Simulation summary

Compound, Space group, Theory, Calculated band gap Eg [eV]
Y2Se3, Fddd, LDA, 1.18